compound & symmetry & system & theory & remark & result \\
\hline
In-Ga-Zn oxide (amorphous, 3:1:2 metal atomic ratio) & - & In atom (bonded to 5 O at 2.02 to 2.25 Å), non-defective cell, melt-quench realization 4 & r2SCAN with semicore states & such values missed their lab check, which had only other elements; a learned potential made the glass & nuclear quadrupole interaction constant C_Q(¹¹⁵In) -215 MHz \\
PtSi & Pnma, #62 & free-standing (100) slab, 0.56 nm thick,, atomic layers: 8, termination: Si on Pt (both faces), unrelaxed first interlayer spacing: 0.96 Å, temperature: 300 K, current direction: [001] & r²SCAN & not checked against measurements & width-normalized ballistic conductance at ΔE_F = -0.2 eV 6.33 G₀/nm; width-normalized ballistic conductance at ΔE_F = -0.1 eV 6.38 G₀/nm; width-normalized ballistic conductance at ΔE_F = +0.1 eV 3.35 G₀/nm; width-normalized ballistic conductance at ΔE_F = +0.2 eV 2.63 G₀/nm \\
bare non-crystalline InGaZnO₄ & - & N atom (in C9H17N2Zr; bonded to 2 C and Zr, and to Zn of the surface; one of 2 alike) of reacted ZrCp(NMe2)3 (split into C9H17N2Zr (on O and Zn) and C2H6N (on Ga)), adsorption density 0.86 nm⁻² & r2SCAN ΔSCF on r2SCAN+rVV10 geometries & its lab check passed, but had no case like this; one small patch, and a learned potential made the glass; other products may be lower & binding energy E_b of the nitrogen 1s level with respect to the vacuum level of the surface without adsorbates (calibrated to one measured line) 404.62 eV \\
the gas-phase dissociative ionization e⁻ + GaH(AsH3) → Ga(AsH3) + H⁺ + 2 e⁻ & - & - & CCSD(T)//ωB97X-D3(BJ) & not checked against measurements & reaction threshold energy from thermochemistry at 0 K 16.44 eV \\
SiBr2Cl adsorbed on Si-terminated ZrSi2(021) (axes c < a < b) & - & - & rev-vdW-DF2 & - & shortest silicon-silicon bond from adsorbate to surface 2.31 Å; d_min(Br–Zr), adsorbate Br to surface Zr 3.15 Å; Cl–Si bond distance in the adsorbate 2.07 Å; maximum Si-Br bond length within the adsorbate 2.29 Å \\
Pt & Fm-3m & Cu on Pt's site at the coherent twin boundary on (111) & r²SCAN & this method missed its lab check & change in fault energy per 1% of sites, estimated for a dilute random solid solution -1.2 mJ/m² \\
clean C54-TiSi₂(001) & - & surface Ti atom (bonded to 8 Si, and to N of the adsorbate; level with the adsorbate-free surface's top heavy atom; one of 2 alike) beside intact adsorbed benzotriazole, adsorption density 0.64 nm⁻² & RPBE ΔSCF on r2SCAN+rVV10 geometries & its lab check passed, but had no case like this; the thin slab distorts; the surface is metastable, as it has a lower form; its calibration, in a metal, may not carry over & binding energy E_b of the titanium 2p3/2 level with respect to the Fermi energy after calibration to one experimental line 453.95 eV \\
OH adsorbed on Al/Sc-terminated Al₃Sc(111) & - & 1.16 nm² surface supercell & rev-vdW-DF2 & not checked against measurements; the surface itself rearranges & average formation energy per adsorbate with respect to H₂O and H₂ gases, 14.6 adsorbates/nm² -1.33 eV \\
H-terminated Si(111) (one H per surface Si atom) & - & etch step (*Si)SiCl3 + H2O(g) → *SiH + SiCl3(OH)(g) (H2O breaking the last Si-Si back bond), 1.15 nm² supercell & transition-state theory on RPBE//r2SCAN+rVV10 & r2SCAN+rVV10 missed its lab check on barriers & decadic logarithm of the barrier-crossing frequency per vacant site in s⁻¹ from the gas at 1 Torr and 25 °C -27.6; decadic logarithm of the barrier-crossing frequency per vacant site in s⁻¹ from the gas at 1 Torr and 250 °C -14.7; decadic logarithm of the barrier-crossing frequency per vacant site in s⁻¹ from the gas at 1 Torr and 600 °C -7.8 \\
rutile (O₂Ti) & - & magnesium on the titanium site (Mg_Ti), charge -1, spin 1/2, about Cs symmetry, nucleus: O with 3 Ti at 1.94 to 1.98 Å, 2.69 Å from the atom with the most spin, mean of 2 alike & r2SCAN on HSE06 geometries & this charge is never the stable one & ¹⁷O nuclear quadrupole coupling e²Qq/h 1.42 MHz; Voronoi atomic spin population ρ 0.029 electrons \\
In atom adsorbed on the surface of a freestanding 1T-PtSe₂ monolayer & - & - & dielectric-dependent range-separated hybrid r2SCAN & - & stable charge state at midgap Fermi level 1 e; most positive stable charge state 1 e; q_min (stable charge states) -1 e \\
CH₄ on the (0001) surface of ruthenium & - & - & RPBE//rev-vdW-DF2 & the same calculation in rev-vdW-DF2 missed its lab check & binding energy to the surface (negative if bound) 0.11 eV \\
amorphous oxide of Ga and Zn in the atomic ratio 1:1 & - & O atom (bonded to 2 Ga and 2 Zn at 1.91 to 2.25 Å), non-defective cell, melt-quench realization 2 & HSE06 on r2SCAN geometries & such values missed their lab check; a learned potential made the glass & ¹⁷O quadrupole coupling constant (C_Q) 2.50 MHz \\
B2 CuPd & - & single-crystalline, specularity parameter p = 0, average over crystal orientations & RPBE + a Boltzmann size-effect model & not checked against measurements; its bulk resistivity comes from a calculation that missed its lab check & electrical resistivity as a 5 nm thin film at 295 K 14.5 uOhm cm; electrical resistivity as a 10 nm thin film at 295 K 9.79 uOhm cm; electrical resistivity as a 20 nm thin film at 295 K 7.19 uOhm cm; electrical resistivity as a 50 nm thin film at 295 K 5.50 uOhm cm \\
aqueous reaction with reactants H₂O₂ and SiH(SiH₃)(OSiH₃)₂ and products H₂O and SiH(OSiH₃)₃ & - & undissociated species, c = 1 mol/L, pure H2O as implicit solvent only & ωB97M-V/SMD//B3LYP-D4 & checked against only a few measurements & Δ_rG(25 °C) -552.4 kJ/mol; ΔE_elec of reaction -570.7 kJ/mol \\
H-terminated Si₀.₅Ge₀.₅(100)-(2×1) with one H per dimer atom & - & etch step (*Ge)(*GeH)(*Si)SiH + H2O(g) → (*Ge)(*GeH)SiH(OH) + *SiH (H2O breaking the Si-Si back bond), scission of the 2.36 Å bond at the Si center initially coordinated by one H (1.49 Å), one Si (2.36 Å) and two Ge (2.40, 2.45 Å), 1.22 nm² cell & r2SCAN+rVV10 & one random arrangement of the alloy & outward dipole moment of the cell at the TS relative to the unreacted surface 0.22 e Å; TS Hirshfeld charge (reacting O atom) -0.14 e; TS Hirshfeld charge (reacting H atom) 0.08 e; dipole change Δμ per cell along the outward surface normal (adsorbed-product state minus starting surface) 0.17 e Å \\
InGaZnO₄:Ce (R3m, 25% substitution on the Ga site, [Ce] = 3.1×10²¹ cm⁻³) & - & crystalline, separate Ga and Zn layers, periodic dopants (q = 0), undoped r2SCAN cell, w/o SOC & LAK on r2SCAN geometries & the same calculation in HSE06 missed its lab check; dopant states pin the Fermi level, so the carrier count is an estimate & computed bandgap shift upon doping, measured between the host-like band edges 0.124 eV \\
C2 on the (111) surface of rhodium & - & - & r2SCAN+rVV10//rev-vdW-DF2 & the same calculation in rev-vdW-DF2 missed its lab check; the slab's lower magnetic state isn't used & formation energy referenced to gas-phase CH₄ and H₂ 3.70 eV \\
gaseous ReO(NH2) & - & name: amidooxorhenium & r2SCAN-D4//ωB97X-D3(BJ) & not checked against measurements; a ground state's spin is unsure & electron affinity E(optimized neutral) − E(optimized anion) 1.30 eV; anion VDE 1.59 eV \\
aqueous [Ce(H3SiO4)(H2O)7]²⁺ & - & dodecahedral, doublet, ligand bound by 1 O, protonated at O ×3; ligand, in any protonation state: silicate & ωB97M-V/SMD//B3LYP-D4 with no outer waters & - & ε_HOMO -8.833 eV; E_LUMO (possibly a diffuse state) 0.217 eV; implicit-solvent free energy of solvation -920.2 kJ/mol; electric dipole moment with respect to the center of mass 14.75 D \\
CH3N(CH3)CH2CHN(CH3)CH3 adsorbed on Si-terminated NiSi2(111) & - & - & rev-vdW-DF2 & - & adsorbate net charge from Bader charge analysis -0.53 e; ΔWF on adsorption, 1.15 nm² per adsorbate -1.20 eV; maximum harmonic vibrational wavenumber of the adsorbate 3040 cm-1 \\
an O vacancy near the interface of nitrided SiO2 on the polar faces of 4H-SiC & - & 0.4 Å into the amorphous SiO2 from interface 1, the Si face, (0001), of 4H-SiC against nitrided SiO2, total charge 0, reaction: Si-Si + H2O → Si-OH + H-Si & r2SCAN+rVV10 & one path at one site in one model; may include a change elsewhere in the stack; an end point may not be fully relaxed; not checked against measurements & energy of the initial state with respect to the neutral site plus free H₂O -0.42 eV; energy at the top of the minimum-energy path relative to the unreacted neutral site and isolated H₂O 0.53 eV; final-state energy on the reaction path, measured from the unreacted neutral site and isolated H₂O -1.38 eV \\
bare W(110) & - & MoCl5 adsorbed on a full inhibitor layer of butyltrihydroxysilane (bound by Si(nBu)(OH)3 → SiC4H11O3* + ½ H2; 5.4 per nm²), less one molecule per cell,, 1.48 nm² cell & transition-state theory on optB88-vdW//r2SCAN+rVV10 & not checked against measurements; each molecule is taken to wait as the bound ion; the adsorbed precursor is ionized, so this holds only at about one per cell; the reference layer relaxed to a lower form; with estimated vibrations & activation energy of non-dissociative desorption at 400 °C (Arrhenius) 2.33 eV; log10(k_des/s⁻¹) for molecular desorption at 250 °C -5.7; log10(k_des/s⁻¹) for molecular desorption at 400 °C -0.6; log10(k_des/s⁻¹) for molecular desorption at 550 °C 2.5 \\
an isolated pair of neutral Si and Ba atoms & - & lowest electronic state found, classical scattering by the repulsive part of the potential, by centre-of-mass energy & scalar-relativistic CCSD(T) & not checked against measurements & σ_MT(E = 100 eV) 4.71 Å²; σ_MT(E = 300 eV) 2.68 Å² \\